Computed values

[PET-OMat-S (machine-learned potential)] Ag2SnSe2Te in Cmc21: lowest optical phonon at the zone centre (negative if imaginary) = 24.69 cm⁻¹, mean lattice thermal conductivity at 300 K = 0.693 W/(m K), mean lattice thermal conductivity at 300 K with a single isotope of each element = 0.694 W/(m K)
[TM] Sc₄Sr₂BaO₉ in R3̄m, no. 166: hole mass (harmonic mean over directions) = 1.297 m_e
[DFT (r2SCAN)] ZrRhPdCu in Pmmm, on the lattice of ZrRhPdAu: mean distance to the nearest neighbour = 2.775 Å, mean distance from the Cu site to its 12 nearest neighbours = 2.849 Å
[DFT-PBEsol] Cd2Mg3S3Se2 in Imm2: formation energy = -1.05 eV per atom
[DFT (r2SCAN)] VAu₃S₃Se in R3m, no. 160 (remark: without LO-TO splitting): highest zone-center phonon = 368 cm⁻¹
[hybrid DFT (HSE06)] Al₂Ga₂P₃N in R3m, no. 160: computed band gap = 1.04 eV
[DFT (r2SCAN)] SnGe4 in Imma, +2.4% biaxial strain in the (100) plane, other dimensions held: lowest optical phonon at the zone centre (negative if imaginary) = 51.01 cm⁻¹
[DFT-PBEsol] In4Sn3Pb in C222 (remark: doubtful: the k-mesh, or the interpolation on it, may be too coarse): lattice constant a = 6.809 Å, lattice constant b = 9.081 Å, lattice constant c = 6.887 Å
[r2SCAN+rVV10+SOC] SnSiTe₃ in P3̄1m, no. 162: volume = 31.5 Å³ per atom
[hybrid DFT (HSE06)] LuRu2B2 in I4/mmm: density of states within about 0.2 eV of the Fermi level = 0.210 states/eV per atom
[PET-MAD-S 1.6 (machine-learned potential)] ordered HgS₀.₇₅Se₀.₂₅ in I4/mmm, no. 139: shear modulus (Hill average) = 16.91 GPa, Young's modulus (Hill average) = 46.85 GPa, elastic constant C11 = 79.42 GPa, elastic constant C12 = 61.15 GPa, elastic constant C13 = 61.37 GPa, elastic constant C33 = 89.22 GPa
[hybrid DFT (HSE06)] CaZn2Ge2 in C2/m, on the lattice of SrZn2Ge2: density of states within about 0.2 eV of the Fermi level = 0.090 states/eV per atom
[DFT-PBEsol] Fe₂LaGe₂ in I4/mmm, no. 139, under uniaxial strain of +1.6% in the [100] direction, other dimensions fixed (remark: without LO-TO splitting): highest zone-center phonon = 313 cm⁻¹
[hybrid DFT (HSE06)] AuMoTi₂ in Fm3̄m, no. 225: formation energy = -0.25 eV per atom
[MACE-MPA-0 (machine-learned potential)] W₃V in Immm, no. 71: bulk modulus = 333 GPa
[GW (G0W0@r2SCAN)] BeCd3S2Se2 in R3m, +1% biaxial strain in the (10-10) plane: computed band gap = 1.82 eV
[AK13] ordered In₀.₅Al₀.₂₅Ga₀.₂₅Se in Cm, no. 8: mean electronic relative permittivity = 6.931, long-wavelength refractive index (mean over directions) = 2.633
[SCAN+rVV10] HfSTe in P6₃mc, no. 186: density of states within about 0.2 eV of the Fermi level = 0.187 states/eV per atom
[hybrid DFT (HSE06)] half-Heusler ScNiBi in F-43m: computed smallest direct gap = 1.382 eV
[DFT (r2SCAN)] ordered CdCu₂S₁.₅Se₁.₅ in P3m1, no. 156: density = 5.360 g/cm³, mean distance to the nearest neighbour = 2.336 Å, lattice constant a = 3.823 Å, lattice constant c = 19.88 Å, mean distance from the Cu site to its 4 nearest neighbours = 2.323 Å
[MACE-MPA-0 (machine-learned potential)] GaRhFeZr in F4̄3m, no. 216, +0.75% (001) biaxial strain (remark: without LO-TO splitting): highest zone-center phonon = 199 cm⁻¹
[DFT (LDA)] GeP₂ in Pa3̄, no. 205: volume = 17.0 Å³ per atom
[PET-OMat-S (machine-learned potential)] Au₅V₃ in Amm2, no. 38: bulk modulus = 130 GPa
[r2SCAN+rVV10] Ni₂PdCuGe₂ in P4mm, no. 99: volume = 13.2 Å³ per atom
[PBEsol+SOC] PtCuFe₂ in P4/mmm, no. 123: magnetic moment = 1.52 μB per atom
[GW (G0W0@r2SCAN)] AlGaScN₃ in Imm2, no. 44, under 7.5 GPa pressure: computed smallest direct gap = 3.596 eV
[DFT-PBEsol] Al₄NiPt₂Co in Cmmm, no. 65: density of states within about 0.2 eV of the Fermi level = 0.482 states/eV per atom, shear modulus (Hill average) = 55.59 GPa, Young's modulus (Hill average) = 152.1 GPa, Poisson's ratio (Hill average) = 0.368, longitudinal speed of sound in a polycrystal = 5.183 km/s, transverse speed of sound in a polycrystal = 2.368 km/s
[DFT-PBEsol] GaMg₂AgO₄ in I4̄2m, no. 121, sheared by +1.12% between the [001] and [100] axes (remark: without LO-TO splitting): highest zone-center phonon = 631 cm⁻¹
[PET-OMat-S (machine-learned potential)] Li3TaSe4 in P-43m (remark: without LO-TO splitting): highest zone-center phonon = 371 cm⁻¹
[DFT (r2SCAN)] Sn₂Cu₂Pt in P6̄m2, no. 187: resistivity times mean free path, ρλ (along c) = 16.75 10⁻¹⁶ Ω m²
[HSE06+D3(BJ)] HgLiCl₃ in C2/m, no. 12: computed smallest direct gap = 3.717 eV, hole mass (harmonic mean over directions) = 1.452 m_e
[DFT-PBEsol] Nb₂HfSrO₈ in C2/m, no. 12: static dielectric constant = 10.6